DFT results

gaseous (SiH2O)3⁺, doublet, cation of: cyclotrisiloxane; ωB97X-D3(BJ); least positive Hirshfeld partial charge among the oxygen atoms: -0.34 e; most positive oxygen Hirshfeld atomic charge: -0.30 e; least positive SiH₂ fragment charge (Hirshfeld): 0.51 e; most positive stockholder (Hirshfeld) charge on a single SiH₂ moiety: 0.91 e; lowest Hirshfeld spin population on a single O atom: 0.00; most positive spin population of an individual oxygen atom from Hirshfeld analysis: 0.07
gaseous tfac⁺, singlet, rearranged, cation of: the neutral radical of the trifluoroacetylacetonato ligand; ωB97X-D3(BJ); least positive Hirshfeld partial charge among the oxygen atoms: -0.14 e; most positive oxygen Hirshfeld atomic charge: 0.04 e; least positive Hirshfeld partial charge among the fluorine atoms: -0.06 e; most positive fluorine Hirshfeld atomic charge: -0.03 e